DFT results

With DFT (LDA), we obtain for InGaSe$_2$I$_2$ (Cm, #8) (+1.5% isotropic strain within the (010) plane) an atomic volume of 31.9 Å³ per atom.

Calculations on intermetallic NiLi$_7$ (Fm-3m, #225) with OFR2 yield a calculated band gap E$_g$ of 0.00 eV.

With r²SCAN+D3(BJ), we obtain for Ag5Sn (P-62m) (+2% biaxial strain in the (0001) plane, other dimensions held) a DOS near E$_F$ (about ±0.2 eV) of 0.318 states/eV per atom and an average in-plane stress (tensile positive) of 4.190 GPa.

Calculations on TaV$_3$CN (Imm2, #44) with r²SCAN+SOC yield a DOS near E$_F$ (about ±0.2 eV) of 0.726 states/eV per atom.

With DFT (r2SCAN), we obtain for rubidium lanthanum yttrium telluride (Rb$_2$LaYTe$_4$) (P2/m, #10) a formation energy from the elements of -1.72 eV/atom.

With AM05, we obtain for zirconium aluminum nitride (Zr$_2$AlN$_3$) (Immm, #71) (remark: doubtful: it includes the strain energy of another functional's geometry) a formation energy from the elements of -1.48 eV/atom.

With DFT-PBEsol, we obtain for intermetallic RhIrNi$_2$Al$_4$ (Pmm2, #25) a K$_0$ of 199 GPa.

Calculations on gallium aluminum phosphide (GaAl$_2$P$_3$) (P6$_3$mc, #186) with PET-OMat-S (machine-learned potential) yield an atomic volume of 20.9 Å³ per atom.

With hybrid DFT (HSE06), we obtain for HfV$_2$CN$_2$ (I4mm, #107) a formation energy from the elements of -1.08 eV/atom.

Calculations on SrAsH (P2$_1$/m, #11) (+1.6% isotropic strain within the (010) plane) with DFT-PBEsol yield an atomic volume of 21.9 Å³ per atom.

Calculations on MgZn$_4$SeTe$_4$ (Imm2, #44) (ε_[001] = -1.2%, uniaxial) with DFT (r2SCAN) yield an ε$_s$ of 9.8.

With LAK, we obtain for VWCN (Pmn21) (on the lattice of NbWCN) a DOS near E$_F$ (about ±0.2 eV) of 0.107 states/eV per atom.